Simulation summary

PET-MAD-S 1.6+D3(BJ) (machine-learned potential) predicts that O3-NaScO2 in R-3m (+1.2% uniaxial strain along [0001]) has a lowest optical phonon at the zone centre (negative if imaginary) of 175.0 cm⁻¹.

DFT-PBE gives rhombohedral CsGeBr3 in R3m (+1% biaxial strain in the (0001) plane) a lowest optical phonon at the zone centre (negative if imaginary) of 20.04 cm⁻¹.

DFT-PBEsol gives perovskite BaZrS3 in Pnma a lowest optical phonon at the zone centre (negative if imaginary) of 50.67 cm⁻¹.

DFT-PBE predicts that rhombohedral gallium sesquisulfide in No. 167 has a lowest optical phonon at the zone centre (negative if imaginary) of 65.54 cm⁻¹.

DFT-PBE gives tetragonal Au-In compound AuIn₄ in No. 139 a lowest optical phonon at the zone centre (negative if imaginary) of 17.86 cm⁻¹.

PET-OMat-S (machine-learned potential) gives trigonal Hg₄S₇SeZn₄ in No. 156 (ε_[0001] = -3%, uniaxial) a lowest optical phonon at the zone centre (negative if imaginary) of 18.53 cm⁻¹.

MACE-MPA-0 (machine-learned potential) gives LaAl6 in Pm-3m a lowest optical phonon at the zone centre (negative if imaginary) of -139.8 cm⁻¹.

DFT-PBEsol predicts that fluorite-type ScH2 in Fm-3m has a lowest optical phonon at the zone centre (negative if imaginary) of 1023 cm⁻¹.

DFT-PBEsol predicts that monoclinic magnesium cadmium zinc selenide Mg₂CdZnSe₄ in No. 12 has a lowest optical phonon at the zone centre (negative if imaginary) of 51.13 cm⁻¹.

PET-OMAD-S (machine-learned potential) predicts that orthorhombic tin silicide SnSi₅ in No. 44 (biaxially strained by -3% in the (001) plane, cell otherwise fixed) has a lowest optical phonon at the zone centre (negative if imaginary) of 70.69 cm⁻¹.

GFN1-xTB (tight binding) predicts that rhombohedral indium gallium aluminum phosphide InGaAl₂P₄ in No. 160 (biaxially strained by -3% in the (0001) plane) has a lowest optical phonon at the zone centre (negative if imaginary) of 39.42 cm⁻¹.

DFT-PBE gives Ru3Ni in P-6m2 (+3% biaxial strain in the (0001) plane) a lowest optical phonon at the zone centre (negative if imaginary) of 123.4 cm⁻¹.

PET-OMat-S (machine-learned potential) gives trigonal zinc silicon nitride in No. 156 (biaxially strained by +2.4% in the (0001) plane, cell otherwise fixed) a lowest optical phonon at the zone centre (negative if imaginary) of 182.5 cm⁻¹.

DFT-PBEsol predicts that rhombohedral yttrium gallium oxide YGaO₃ in No. 155 has a lowest optical phonon at the zone centre (negative if imaginary) of 128.3 cm⁻¹.

DFT-r2SCAN predicts that Cd2GaTaAs4 in Pmm2 has a lowest optical phonon at the zone centre (negative if imaginary) of 38.50 cm⁻¹.

DFT-r2SCAN gives LiCl in P63mc a lowest optical phonon at the zone centre (negative if imaginary) of 74.24 cm⁻¹.